MgPtCuSn (F-43m)
functional: r²SCAN
formation energy: -0.39 eV/atom

W4Cr (I4/m)
functional: r²SCAN
density of states within about 0.2 eV of the Fermi level: 0.479 states/eV per atom

FrAgF5 (C2/m)
functional: GGA-PBEsol
remark: without LO-TO splitting
highest zone-center phonon frequency: 595 cm-1

Zr4SiC2S (P-6m2)
functional: PET-OMat-S (machine-learned potential)
bulk modulus: 151 GPa

Ga2 Mo1 Ti3 (#123)
functional: r²SCAN
formation energy: -0.44 eV/atom

Hf2 Pt2 Sb1 Tl1 (#122)
functional: GGA-PBEsol
elastic Debye temperature: 253.0 K

HfPdGa (P-6m2)
functional: SG4
remark: doubtful
mean Fermi velocity: 4.648 10⁵ m/s

Au1 Cu2 Sn1 (#38)
functional: r²SCAN
density: 11.50 g/cm³
mean distance to the nearest neighbour: 2.672 Å
lattice constant a: 4.274 Å
lattice constant b: 5.893 Å
lattice constant c: 10.15 Å
mean distance from the Au site to its 12 nearest neighbours: 2.846 Å

ordered In$_{0.5}$Al$_{0.5}$As$_{0.25}$Sb$_{0.75}$ (#160)
functional: GGA-PBEsol
lowest optical phonon at the zone centre (negative if imaginary): 30.48 cm⁻¹
mean lattice thermal conductivity at 300 K: 11.62 W/(m K)
lattice thermal conductivity across the c axis at 300 K: 13.43 W/(m K)
lattice thermal conductivity along the c axis at 300 K: 8.012 W/(m K)
mean lattice thermal conductivity at 300 K with a single isotope of each element: 11.70 W/(m K)

TiZrSnC (P63mc)
functional: r²SCAN
density: 6.797 g/cm³
mean distance to the nearest neighbour: 2.397 Å
lattice constant a: 3.274 Å
lattice constant c: 14.20 Å
mean distance from the Ti site to its 3 nearest neighbours: 2.166 Å

Ge1 Li4 N6 Sn1 Sr3 (#8)
functional: AM05
remark: doubtful
hole mass (harmonic mean over directions): 1.353 m_e

Ca1 Cd1 O1 Se1 (#186)
functional: MACE-MPA-0 (machine-learned potential)
remark: without LO-TO splitting
highest zone-center phonon frequency: 508 cm-1

In1 P1 Sc2 (#12)
functional: HISS
volume: 21.8 Å³/atom

Ga1 V1 (#63), (001)-plane biaxial strain: +1.5%
functional: LDA
volume: 13.6 Å³/atom

η-Ti3N2 (R-3m)
functional: SevenNet-0 (machine-learned potential)
lowest optical phonon at the zone centre (negative if imaginary): 108.3 cm⁻¹

alpha-silver gallium oxide (#166)
functional: AM05
formation energy: -1.26 eV/atom